First-principles data

Q³ α-cristobalite SiO2(101) surface (4.9 SiOH nm⁻²), band of the antisymmetric Hf-O stretch of OH bonded to Hf (one mode per cell) at the reacting site before the step Hf-O-H* + Hf(NMe2)4 → Hf-O-Hf(NMe2)3* + HNMe2 (earlier: HfCl4 binds at O-H and loses Cl as HCl, then H2O replaces the grafted group's Cl with OH, releasing HCl (three times)), supercell cross-section 1.6 nm² | r2SCAN+rVV10 | mean bond distance of the stretching bonds: 2.026 Å | longitudinal Cartesian force constant between the bonded atoms: 14.5 eV/Å²